## MgF2 (space group P42/mnm, tetragonal), rutile-type structure, uniaxial tension along [001], other stresses relaxed
r2SCAN results
remark: this method missed its lab check; in r2SCAN an instability sets in before the peak
ideal tensile strength (ITS, first local maximum in true stress): 24.4 GPa
normalised ideal strength σid/E: 0.137

## AlTi (space group P4/mmm, tetragonal), L1_0 phase at a negative pressure of −2 GPa held constant, pulled along [001], all other stresses relaxed, stress and strain referred to the dilated cell
RPBE results
remark: not checked against measurements; in r2SCAN an instability sets in before the peak
ideal tensile strength (ITS, first local maximum in true stress): 24.3 GPa
engineering strain at the peak of the tensile stress–strain curve: 35 %

## a perfect crystal of hcp Ru, pulled normal to (11-21) at 0 K with the lateral lattice held and no shear, in its smallest cell, which allows no slip
r2SCAN results
remark: not checked against measurements
highest normal stress reached in ideal tensile deformation: 47.7 GPa

## Co (space group Fm-3m, cubic), under uniaxial tension along [110], all other stress components relaxed
r2SCAN results
remark: the same calculation in PBEsol missed its lab check; in PBEsol an instability sets in before the peak
ideal tensile strength (ITS, first local maximum in true stress): 10.9 GPa

## SiO2 (space group P42/mnm, tetragonal), rutile-type structure, uniaxial tension along [110], other stresses relaxed
RPBE results
remark: the same calculation in r2SCAN missed its lab check; in r2SCAN an instability sets in before the peak
ideal tensile strength (ITS, first local maximum in true stress): 24.8 GPa

## interstitial C at the Σ7 (321)[-111] symmetric tilt grain boundary in bcc W, one C atom per 0.38 nm² of boundary, pulled along its normal at 0 K with the lateral lattice held, 60-site bicrystal 5.5 Å across at its narrowest with boundaries 13 Å apart
RPBE results
remark: not checked against measurements; a rearranged structure's, as it gave way in part first, so it may depend much on the loading steps; usually a few % past an instability
highest normal stress reached in ideal tensile deformation: 26.8 GPa

## Mo (space group Im-3m, cubic), ordered substitutional alloy with Au occupying 1/16 of the Mo sites, charge-neutral Mo15Au cell with Pm-3m symmetry, uniaxial tensile loading along [100], all other stress components relaxed to zero
r2SCAN results
remark: not checked against measurements; earlier instabilities weren't tested
ideal tensile strength (ITS, first local maximum in true stress): 21.9 GPa
engineering strain at the peak of the tensile stress–strain curve: 11.2 %
relative change in ideal tensile strength (ITS) compared with the undoped material: -30.6 %